First-principles data

Q: What does optB86b-vdW on r²SCAN geometries give for Cr in solid solution in Ru₂Al₃ (I4/mmm) (element-rich limits at μi = μi(pure element) or where a vacancy formation energy reaches zero, other compounds neglected) (remark: the same calculation in r2SCAN missed its lab check; this route is in doubt)?
A: The equilibrium activation energy of diffusion by Ru vacancies, from its most stable site (Ru-rich) is 6.36 eV, the equilibrium activation energy of diffusion by Al vacancies, from its most stable site (Ru-rich) is 2.43 eV, the equilibrium activation energy of diffusion by Ru vacancies, from its most stable site (Al-rich) is 3.67 eV and the equilibrium activation energy of diffusion by Al vacancies, from its most stable site (Al-rich) is 5.31 eV.

Task: estimate the PBE0-D3(BJ) on r²SCAN+rVV10 geometries result for one Cl2 molecule in amorphous phase of TiSi₂O₆ (at one cell's bottleneck, in a ring of 7 Si and 7 O atoms, centred 1.69 Å from the nearest atom of the undisturbed glass, closest contact Cl to O 2.75 Å) (remark: not checked against measurements; a learned potential made the glass; for the intact gas, which may also react with the glass).
Answer: barrier to permeation (highest point of the easiest path through the glass, relative to the free gas) 1.76 eV and barrier to diffusion (highest point of the easiest path through the glass, relative to the lowest site) 2.41 eV

Task: estimate the r²SCAN + harmonic transition-state theory result for H hopping between interstitial positions in tungsten disilicide (I4/mmm) (∥ [001], direction of lowest diffusivity, no quantum tunneling) (remark: not checked against measurements).
Answer: log10 of the diffusivity in m²/s (100 °C) -15.2, log10 of the diffusivity in m²/s (400 °C) -10.8, log10 of the diffusivity in m²/s (800 °C) -8.8, activation energy of diffusion (Arrhenius slope at 400 °C) 0.73 eV and log10 of the diffusion prefactor D0 in m²/s (400 °C) -5.3

Task: estimate the hybrid DFT (HSE06) result for the Sr-Sr pair (Sr_Hf–Sr_Hf) in ordered Hf₀.₅Zr₀.₅O₂ (Pc) (polar orthorhombic phase, Hf and Zr in alternate (001) planes, charge -1, spin 1/2, about C1 symmetry, nucleus: Sr with 8 O at 2.34 to 3.08 Å, part of the defect, 3.51 Å from the atom with the most spin) (remark: this charge is never the stable one).
Answer: quadrupole coupling eQVzz/h of ⁸⁷Sr 77.7 MHz, field-gradient asymmetry η 0.86 and net spin on the atom (in its Voronoi cell) 0.000 electrons

Q: What does harmonic transition-state theory on optB88-vdW//rev-vdW-DF2 give for the reaction AlHF2* → AlF2* + H* on Al-terminated NiAl(100) (remark: the same calculation in rev-vdW-DF2 missed its lab check on barriers)?
A: The log10 of the forward rate constant in s⁻¹ (200 °C) is 9.0, the log10 of the forward rate constant in s⁻¹ (300 °C) is 9.7, the log10 of the forward rate constant in s⁻¹ (400 °C) is 10.2, the log10 of the backward rate constant in s⁻¹ (300 °C, per site at unit coverages) is 9.2 and the log10 of the reaction probability per collision from the gas (300 °C) is 0.0.

Task: estimate the ωB97M-V/SMD//B3LYP-D4 result for the aqueous cleavage of the Sn-O bond of Sn(OH)3-OSn(OH)3 (a cluster model of SnO2) by HF (6 further explicit waters, etchant at 1 mol/L, a path on which the metal first binds the new group) (remark: this method missed its lab check; the vibrations don't confirm a saddle; the metal has fewer neighbors than in many solids, so may react far more easily than its film; the metal may hold too few waters; ωB97M-V's barriers on metals are below measured ones; forms with a further bridge, which can be much lower, were left out).
Answer: Gibbs energy barrier at 25 °C (largest rise from the reactants or any minimum reached first) 56.6 kJ/mol and log10 of the Eyring rate per bond in s⁻¹ (25 °C, 1 mol/L of etchant) 2.9

Task: estimate the rev-vdW-DF2 result for CH₃CH₂CH₂CH adsorbed on the Al/Cu-terminated (001) surface of η2-CuAl, indexed with b < c < a.
Answer: shortest bond from adsorbate C to surface Al 2.05 Å and longest C-C bond length within the adsorbate 1.53 Å

Task: estimate the HSE06 on r²SCAN geometries result for a Ga atom (with a share of the trapped electrons; neighbours O at 1.85, 1.90 and 1.94 Å; nearest metal In at 2.61 Å; 1.68 Å from the defect) at an O vacancy (charge 0; the missing O was bonded to 1 In and 2 Ga; nearest metals In at 1.6 Å, Ga at 1.7 Å, Ga at 2.2 Å, Zn at 3.4 Å and Zn at 3.5 Å) in a-InGaZnO (In:Ga:Zn = 2:1:1) (remark: such values missed their lab check; a learned potential made the glass).
Answer: quadrupole coupling C_Q of ⁷¹Ga -21.6 MHz and field-gradient asymmetry η 0.61

Task: estimate the HSE06 at r²SCAN's lattice result for the P-N pair (P_Si–N_O) in zircon (ZrSiO₄) (charge state +1, Cs symmetry).
Answer: mean distance from P to 3 O neighbours (for the defect's P) 1.534 Å and bond length N-P (at the defect) 1.633 Å

Q: What does hybrid DFT (HSE06) give for the vacancy-Y pair (V_O–Y_Hf) in ferroelectric orthorhombic hafnium dioxide (q = 0, S = 1/2, 3-fold coordinated O site with a mean Hf–O distance of 2.10 Å, approximate C1 symmetry) (remark: the electron may be partly the host's own)?
A: The net spin on all the Hf atoms is 0.44 electrons, the net spin on all the O atoms is 0.35 electrons and the net spin on all the Y atoms is 0.20 electrons.

Q: What does DFT (r2SCAN) give for an ordered alloy with Fe on 1 of 8 Ti sites in TiN (Fm-3m) (neutral Ti7FeN8 cell of symmetry Fm-3m, in tension along [100], other stresses relaxed)?
A: The distance between the Fe-N neighbours that the load stretches most (at 12.5% tensile strain) is 2.499 Å, the distance between the Fe-N neighbours that the load stretches most (at 15% tensile strain) is 2.567 Å, the distance between the Fe-N neighbours that the load stretches most (at 17.5% tensile strain) is 2.638 Å and the distance between the Fe-N neighbours that the load stretches most (at 20% tensile strain) is 2.708 Å.

Task: estimate the DFT (r2SCAN) result for β-Ga2O3 (C2/m) with V on 8.33% of the Ga sites (3.2×10²¹ cm⁻³) (periodic array of neutral dopants, site beside 6 O, at the undoped r2SCAN lattice, no spin-orbit coupling) (remark: not checked against measurements).
Answer: calculated mean energy of the lowest majority-spin impurity band in the gap (above the valence band edge) 2.04 eV, calculated bottom of the lowest majority-spin impurity band in the gap (above the valence band edge) 1.97 eV, calculated top of the lowest majority-spin impurity band in the gap (above the valence band edge) 2.10 eV, filling of the lowest majority-spin impurity band in the gap 100 %, share on V of the lowest majority-spin impurity band in the gap 87 % and share on V's neighbors of the lowest majority-spin impurity band in the gap 7 %

Q: What does TASK give for an N vacancy near the interface of SiO2 on Si3N4 (model 2) (site in the amorphous Si₃N₄ film, 1.2 Å off interface 2, CN = 3 (Si)) (remark: one site in one model; a metastable level in HSE06; the defect moves or rebonds away from this site; the same calculation in HSE06 missed its lab check)?
A: The transition level above valence band of amorphous Si3N4 (+1/0) is 2.28 eV.

Q: What does PBEsol + non-self-consistent spin-orbit coupling on rescaled r²SCAN geometries give for a self-supporting film (orientation (001), thickness 1.14 nm) of tantalum phosphide (I4₁md) (8 atomic planes, different top and bottom terminations (top: Ta), ordered array of 9 F adatoms per nm² on the upper surface, at 300 K, current flow in the poorer-conducting in-plane ⟨100⟩ direction) (remark: not checked against measurements)?
A: The ballistic conductance per width (Fermi level shifted by -0.2 eV) is 4.71 G₀/nm, the ballistic conductance per width (Fermi level shifted by -0.1 eV) is 4.36 G₀/nm, the ballistic conductance per width (Fermi level shifted by +0.1 eV) is 2.47 G₀/nm and the ballistic conductance per width (Fermi level shifted by +0.2 eV) is 1.88 G₀/nm.

Q: What does r²SCAN on HSE06 geometries give for Cl on O's site next to Ta on Zr's site in monoclinic ZrO2 (P21/c) (charge 0, spin 1, on the O site with 3 Zr at a mean 2.09 Å, about C1 symmetry, nucleus: Cl with 1 Ta at 2.36 Å, 2 Zr at 2.44 to 2.61 Å and 3 O at 2.65 to 2.71 Å, part of the defect, 2.36 Å from the atom with the most spin) (remark: the isotropic part lacks core polarization; in a test radical the isotropic part was over 25% off the all-electron value)?
A: The isotropic ³⁵Cl hyperfine coupling a is -1.37 MHz and the axial ³⁵Cl hyperfine coupling b (A∥ = a + 2b) is -0.70 MHz.

Task: estimate the LC-ωPBE-D3(BJ)/SMD//B3LYP-D4 result for aqueous Si–N cleavage of the Si(NHSiH₃)₂F-NHSiH₃ cluster model of SiN_x with water as the reactant and H₂SO₄ as the promoter (3 additional explicit water molecules, 1 M preassociated etchant, associative pathway) (remark: this method missed its lab check).
Answer: Gibbs energy of the sixth intermediate relative to the separated reactants (adduct, 25 °C) -2.7 kJ/mol

Q: What does DFT (r2SCAN) give for an As dangling bond (backed by one As, one Ga and one In) near the interface of Al2O3 on As-terminated In0.5Ga0.5As(001) (1.4 Å into the In0.5Ga0.5As from interface 2, the lower As-terminated (001) face of In0.5Ga0.5As against Al2O3, total charge 0, reaction: As-H → H in one of that atom's back bonds) (remark: one path at one site in one model; the bonds that change differ from those named; the reactants have a lower arrangement; only H's modes are counted; not checked against measurements)?
A: The zero-point correction to the forward barrier (with hydrogen) is -0.074 eV, the zero-point correction to the forward barrier (with deuterium) is -0.052 eV, the zero-point correction to the reverse barrier (with hydrogen) is -0.076 eV, the zero-point correction to the reverse barrier (with deuterium) is -0.054 eV, the zero-point correction to the reaction energy (with hydrogen) is 0.002 eV and the zero-point correction to the reaction energy (with deuterium) is 0.001 eV.

Q: What does B3LYP-D4/C-PCM with no outer waters give for [Zr(C₆H₄NO₂)(OH)(H₂O)₅]2+ (solvent: water) (dodecahedral, singlet, ligand bound by 1 carboxyl O and 1 ring N; ligand, in any protonation state: picolinate)?
A: The O-H bond length of the most positive H is 0.972 Å, the zero-point energy is 610.3 kJ/mol and the coordination number of Zr is 8.

Task: estimate the HISS result for interstitial Ge near the interface of HfO2/SiO2 on Si0.75Ge0.25(001) strained to Si (0.3 Å into the Si0.75Ge0.25 from interface 4, the lower (001) face of Si0.75Ge0.25 against SiO2, bonded to 3 Ge + 2 Si at charge +2, bonded to 1 Ge + 1 H + 1 Si at charge -1, Fermi level at the VBM of Si0.75Ge0.25, against Ge) (remark: one site in one model; not checked against measurements).
Answer: formation energy (charge +2) 2.69 eV and formation energy (charge +1) 2.68 eV

Q: What does r²SCAN molecular dynamics give for one impact of a neutral 25 eV Kr atom on bare (110) face of Mo (incidence: normal, impact parameters: 0.87 Å (first-layer Mo) and 0.84 Å (Mo, 2.1 Å deep), slab temperature: 0 K, depth origin: topmost host atom, positive downward) (remark: one trajectory, not a mean)?
A: The kinetic energy of the projectile (at 1.3 fs) is 25.04 eV, the kinetic energy of the projectile (at 9.8 fs) is 25.03 eV, the kinetic energy of the projectile (at 18.4 fs) is 24.88 eV, the kinetic energy of the projectile (at 27 fs) is 23.95 eV, the kinetic energy of the projectile (at 36.1 fs) is 17.49 eV and the kinetic energy of the projectile (at 43 fs) is 7.90 eV.

Q: What does DD-RSH-CAM give for a substitutional Sr impurity at the Ga site (Sr_Ga) in CuAu-ordered Ga₀.₅Al₀.₅As (P4̄m2) (chemically ordered alloy)?
A: The distance from the Sr atom to its nearest neighbour, As (charge +1) is 2.91 Å, the displacement of the Sr atom from the lattice site (charge +1) is 0.80 Å, the distance from the Sr atom to its nearest neighbour, As (charge 0) is 2.85 Å, the displacement of the Sr atom from the lattice site (charge 0) is 0.65 Å, the distance from the Sr atom to its nearest neighbour, As (charge -1) is 2.86 Å and the displacement of the Sr atom from the lattice site (charge -1) is 0.46 Å.

Q: What does DFT (r2SCAN) give for an O atom (bonded to 2 In and 1 Ga; 3.28 Å from the defect) at an O vacancy with one H 2.9 Å away (charge -1; as H on metal; the missing O was bonded to 3 In; the metals nearest to the vacant site are In at 1.9 Å, In at 1.9 Å, In at 2.0 Å, Zn at 2.9 Å and Ga at 3.5 Å) in a-InGaZnO₄ (cooling rate 3 K/ps) (remark: such values missed their lab check; a learned potential made the glass; metals trap two of the electrons, and in HSE06 such forms are almost never as stable as charge +1; includes a lasting rearrangement of the glass)?
A: The quadrupole coupling C_Q of ¹⁷O is 5.28 MHz and the field-gradient asymmetry η is 0.56.

Q: What does r²SCAN ΔSCF on r²SCAN+rVV10 geometries give for a C atom (bonded to O and Mo; one of 5 alike) of intact adsorbed Mo(CO)6 on clean GaN(101̄0) (adsorbate coverage of 1.01 per nm²) (remark: not checked against measurements; less sure, as electrons probably drifted into a level that the hole pulls down)?
A: The core-level C 1s binding-energy shift (relative to C bonded to O and Mo in gaseous hexacarbonylmolybdenum) is -1.40 eV and the final-state (screening) part of the C 1s shift (relative to C bonded to O and Mo in gaseous hexacarbonylmolybdenum) is -1.92 eV.

Task: estimate the ωB97X-D3(BJ) result for gaseous NbH2Cl3.
Answer: dipole moment 1.11 D